Computed values

Task: estimate the DFT-r2SCAN result for a neutral vacancy on the Sb sublattice (VSb) in gallium antimonide (I-4m2) (simulation box of 32 atoms).
Answer: mean outward shift of the defect site's first shell of neighbours -0.065 Å and largest shift of a host atom 0.207 Å